First-principles data

At the DFT-HSE06 level, hydrogen interstitial close to the amorphous HfO2/amorphous In2O3 interface (distance to interface 1 = 2.1 Å, in a-HfO2, CN(O) = 1 at q = +1, CN(Hf) = 2 and CN(In) = 1 at q = -1) (remark: one site in one model; one charge is only metastable; not converged with the cell's size; its depth differs with its charge; this method missed its lab check; includes rebonding) shows a configuration-coordinate difference ΔQ between the +1 and -1 charge states of 21.3 amu^½ Å.
At the r²SCAN+rVV10 on rescaled r²SCAN geometries level, N bound to the Si vacancy in Si2Ta (#180) (remark: not checked against measurements) shows a log₁₀ c_v for 50% N trapping at 100 °C (c_v in vacancies per host atom) of -17.4, a log₁₀ c_v for 50% N trapping at 400 °C (c_v in vacancies per host atom) of -9.9 and a log₁₀ c_v for 50% N trapping at 800 °C (c_v in vacancies per host atom) of -6.5.